DFT results

Calculations on rhombohedral sodium gallium arsenide NaGa2As2 (R-3m, No. 166) with G0W0 from r2SCAN yield a G0W0 electron lifetime at 2 eV of 15.6 fs, a hot-electron inelastic mean free path at 2 eV calculated with G0W0 of 8.7 nm, a hot-electron inelastic mean free path at 5 eV calculated with G0W0 of 1.7 nm, an inelastic lifetime τ of 2 eV holes in the G0W0 approximation of 2.6 fs and a hot-hole inelastic mean free path λh at 2 eV from one-shot GW of 1.4 nm. With rev-vdW-DF2, we obtain for rhombohedral intermetallic BaSrPtZn (R3m, No. 160) a density of 5.88 g/cm3, an energy relative to the most stable decomposition products of 13 meV atom⁻¹ and a total density of states (TDOS) at EF of 0.54 per eV per atom. With HSE, we obtain for hexagonal vanadium(II) selenide (P6_3/mmc, No. 194) (temperature: 300) a 4-phonon scattering normalised by total scattering for heat-transporting modes at 300 K (phonon Boltzmann equation, HSE06 hybrid DFT) of 10.0 %, a phonon mean free path at 50% cumulative lattice thermal conductivity at 300 K (BTE, HSE06) of 25.3 nm and an increase in lattice thermal conductivity on isotopic purification at 300 K (HSE06) of 6.7 %. With r²SCAN, we obtain for orthorhombic tungsten manganese boride WMn3B4 (Amm2, No. 38) a highest magnetic moment on any atom of 2.59 μB, a magnetization of 0.00 T, a modulus of the electron spin polarization P(EF) of 0.00 % and an energy by which FM order is favored over the best competing order of -28 meV per magnetic atom. With r²SCAN, we obtain for cubic barium hafnium oxide Ba6HfO8 (Fm-3m, No. 225) a calculated band gap of 2.8 eV. With r2SCAN+rVV10, we obtain for tetragonal strontium lanthanum oxide Sr2LaO3 (I4/mmm, No. 139) a net magnetization of 0.0 μB per atom. Calculations on cubic terbium hafnium oxide Tb2Hf2O7 (Fd-3m, No. 227) (temperature: 300) with Boltzmann equation in PET-OMat, on a structure that the potential relaxed and DFT didn't yield an average phonon broadening relative to mode frequency at 300 K from the BTE with a machine-learning force field of 26.00 %. Calculations on hexagonal gallium molybdenum selenide Ga3Mo2Se7 (P-6, No. 174) with r²SCAN yield an ε_elec from r2SCAN of 8.93. Calculations on VFeRuAl (F-43m) with r²SCAN yield a density of 7.89 g/cm3, an energy relative to the most stable decomposition products of 30 meV atom⁻¹ and an E_coh of 5.28 eV per atom. Calculations on orthorhombic intermetallic CaAu2 (Imma, No. 74) with r²SCAN yield a ρph(300 K) along the best-conducting direction (r2SCAN) of 10.02 micro-ohm cm, a r2SCAN electrical resistivity anisotropy ratio (max/min) of 1.88, a ρph(77 K) from Ziman's formula with r2SCAN of 2.91 micro-ohm cm, a temperature coefficient of the phonon-limited resistivity at 300 K in r2SCAN of 0.341 % per K, a Drude relaxation time at 300 K (r2SCAN) of 13.2 fs and a ħω_p (r²SCAN) of 5.36 eV. Calculations on orthorhombic As3Cu2PSi2 (Pmn2_1, No. 31) with r²SCAN yield a minimum plasma frequency over all directions of 2.80 eV, a maximum directional plasma frequency ωp,max of 4.10 eV, a ρλ figure of merit of 23.5 10⁻¹⁶ Ω m², a best-axis resistivity scaling figure of merit ρ0 × λ of 15.8 10⁻¹⁶ Ω m², a resistivity–mean free path product along the least favorable axis of 32.5 10⁻¹⁶ Ω m² and a Fermi velocity (RMS average) of 4.83 10⁵ m/s. With r²SCAN, we obtain for orthorhombic Bi4O8TeW (Pnc2, No. 30) a formation energy of -1.5 eV per atom.